DFT results

According to harmonic transition-state theory on optB88-vdW//rev-vdW-DF2, the reaction Hf(cyclo[C(CH2)CHCHCHCH])(MeCp)* → Hf(MeCp)* + cyclo[C(CH2)CHCHCHCH]* on Si-terminated HfSi(210) (axes b < c < a) (remark: the same calculation in rev-vdW-DF2 missed its lab check on barriers) has a log10 of the backward rate constant in s⁻¹ (300 °C, per site at unit coverages) of 9.1.
According to harmonic transition-state theory on r²SCAN+rVV10//rev-vdW-DF2, the surface reaction cyclo[CH(SiI)CHCHCHCH]* → cyclo[CH(Si)CHCHCHCH]* + I* over the Si-terminated (110) plane of Mo5Si3 (remark: the same calculation in rev-vdW-DF2 missed its lab check on barriers; the barrier may be far too high, as the path may not begin at the reactant's lowest pose) has a log10 of the backward rate constant in s⁻¹ (300 °C, per site at unit coverages) of 2.2.
At the harmonic transition-state theory on rev-vdW-DF2 level, the surface reaction Mo(NH)F4(ads) + H(ads) → Mo(NH)F3(ads) + HF(ads) on Mo/N-terminated β-Mo2N(001) (remark: this method missed its lab check on barriers; a lower minimum than the products' lies just after the saddle; only an estimate, as no saddle converged) shows a log10 of the backward rate constant in s⁻¹ (300 °C, per site at unit coverages) of 4.9.
At the harmonic transition-state theory on RPBE//rev-vdW-DF2 level, the bond-breaking step N2H4* → NH2NH* + hydrogen adatom on molybdenum (321) with a preadsorbed CH2CHCH2 density of 2.7 nm⁻² (periodic surface cell of 1.11 square nanometres) shows a log10 of the backward rate constant in s⁻¹ (300 °C, per site at unit coverages) of 1.4.
At the harmonic transition-state theory on optB88-vdW//rev-vdW-DF2 level, the reaction ZrCp2Cl2* + AlI2* → ZrCp2Cl* + AlClI2* on Al-terminated D023-ZrAl3(110) (remark: the same calculation in rev-vdW-DF2 missed its lab check on barriers) shows a log10 of the backward rate constant in s⁻¹ (300 °C, per site at unit coverages) of 9.5.
According to harmonic transition-state theory on RPBE//rev-vdW-DF2, the loss of one H atom from adsorbed CH3CH2I to the Rh(111) surface, leaving CH3CHI* and H*, at a fluorine precoverage of 9.9 atoms per nm² (periodic surface cell of 1.01 square nanometres) (remark: an adsorbed state may be short-lived) has a log10 of the backward rate constant in s⁻¹ (300 °C, per site at unit coverages) of 9.5.
According to harmonic transition-state theory on RPBE//rev-vdW-DF2, the reaction C2H6* → 2 CH3* on Al/Ru-terminated RuAl(110) (remark: only an estimate, as no saddle converged) has a log10 of the backward rate constant in s⁻¹ (300 °C, per site at unit coverages) of -4.4 and a log10 of the reaction probability per collision from the gas (300 °C) of -25.7.
At the harmonic transition-state theory on RPBE//rev-vdW-DF2 level, the reaction SiH2Cl2* → SiHCl2* + H* on Si-terminated Mo3Si(110) precovered with 14.8 F per nm² (1.35 nm² cell) (remark: the surface itself rearranges; the layer rearranges into a higher form than its reference, and a lower one may exist; the layer rearranges into a lower form than its reference; the layer has a lower arrangement that the search missed; counts from the reactant's rearranged layer; may include a further rebuilding of the surface) shows a log10 of the backward rate constant in s⁻¹ (300 °C, per site at unit coverages) of 1.6.
At the harmonic transition-state theory on RPBE//rev-vdW-DF2 level, the N-loss step CH3NC(CH3)N* → CH3CNCH3* + N* on the ScSi(010) slab (Sc/Si-terminated, bulk cell edges c < a < b) shows a log10 of the backward rate constant in s⁻¹ (300 °C, per site at unit coverages) of 6.2.
At the harmonic transition-state theory on optB88-vdW//rev-vdW-DF2 level, I loss from SiH2I2* to give SiH2I* and I* on the Si-terminated (111) facet of NiSi2 already carrying 15.6 Ni adatoms per nm² (periodic surface cell of 1.15 square nanometres) (remark: the same calculation in rev-vdW-DF2 missed its lab check on clean surfaces' barriers) shows a log10 of the backward rate constant in s⁻¹ (300 °C, per site at unit coverages) of 6.6 and a log10 of the reaction probability per collision from the gas (300 °C) of 0.0.
According to harmonic transition-state theory on rev-vdW-DF2, the reaction Si2H6* → SiH3SiH2* + H* on Si-terminated CoSi2(111) precovered with 1.8 PF3 per nm² (periodic surface cell of 1.12 square nanometres) (remark: this method missed its lab check on clean surfaces' barriers; an adsorbed state may be short-lived; the barrier may be far too high, as the top wasn't joined to the reactant; no saddle, as the path falls straight to the products) has a log10 of the backward rate constant in s⁻¹ (300 °C, per site at unit coverages) of 3.1.
According to harmonic transition-state theory on RPBE//rev-vdW-DF2, the dissociation of SiBr3CH3* into SiBr2CH3* and Br* on Si-terminated hexagonal MoSi2(10-11) (remark: the surface itself rearranges) has a log10 of the backward rate constant in s⁻¹ (300 °C, per site at unit coverages) of -1.1 and a log10 of the reaction probability per collision from the gas (300 °C) of -16.5.